Within HSEsol, the (110) facet of La₈Zn (space group I4/mmm, No. 139) (22.6 Å thin film) is found to have a calculated energy band gap of 0.00 eV.
Fe substituting for Ni (5-fold site) in Y2CoNi3As4 (space group C222) (1 in 9) was studied in DFT-r2SCAN (remark: doubtful), where its N(E) within ~0.4 eV of EF equals 0.360 states/eV per atom, its DOS spin polarization near EF equals 2.24 %, its total magnetic moment per cell equals 3.547 Bohr magnetons and its maximum local spin moment equals 1.409 Bohr magnetons.
The (112̄0) facet of hexagonal Gd₂O₃ (3.7 Å thin film) was studied in HISS, where its electron affinity χ equals 1.31 eV. In the lab, Gd2O3 (Ia-3) shows an electron affinity of 2.5 eV.
Within DFT-r2SCAN, a nickel-on-gold substitution (site 2 of 2) in Au₃MoPd₁₂ (space group P4/mmm, No. 123) (1 in every 6 substituted) (remark: doubtful) is found to have a total magnetic moment per cell of 2.888 Bohr magnetons.
Within SCAN+rVV10, a neutral phosphorus antisite on the manganese site in MnPPd (space group P31m, No. 157) (periodic cell with 27 atoms) is found to have a N(E) within ~0.4 eV of EF of 0.524 states/eV per atom, a DOS spin polarization near EF of -14.71 %, a total magnetic moment per cell of 21.68 Bohr magnetons and a maximum local spin moment of 3.245 Bohr magnetons.
A (100) film of ScNiC2 (about 8 Å thick, with Cu for the outermost Ni) was studied in rMS-RPBEl (remark: doubtful), where its work function φ equals 3.83 eV.
Within DFT-r2SCAN, a neutral Co vacancy in Ru2RhCoAl4 (space group R-3m) (32-atom cell, from the pure elements) is found to have a defect formation enthalpy ΔHf of 1.80 eV.
Within DFT-PBEsol, a neutral vacant oxygen site (site 1 of 3) in Ruddlesden-Popper Al₂O₇Sm₂Sr (48-atom host supercell, chemical potentials taken from the elemental phases) is found to have a defect formation enthalpy ΔHf of 3.12 eV.